Calculated properties

[r²SCAN + harmonic transition-state theory] O vacancy close to the Ge(001)/GeO2 interface, 0.6 Å into the amorphous GeO2 from interface 1, total charge 0, reaction: Ge-Ge + H2 → Ge-H + H-Ge (remark: one path at one site in one model; the bonds that change differ from those named; may include a change elsewhere in the stack; only H's modes are counted; no tunnelling; not checked against measurements): hydrogen/deuterium rate ratio of the forward reaction at 125 °C = 1.8, hydrogen/deuterium rate ratio of the forward reaction at 400 °C = 1.7, hydrogen/deuterium rate ratio of the back reaction at 125 °C = 1.7, hydrogen/deuterium rate ratio of the back reaction at 400 °C = 1.4
[r²SCAN] polar orthorhombic (Pca21) HfO2, (011) film at 0% biaxial strain, uniform polarization reversal with the polar and spacer layers swapping roles (remark: not checked against measurements): polarization switching barrier = 86.0 meV per formula unit, ferroelectric polarization Ps along c, half of the total reversal 2P_s = 52.1 μC/cm²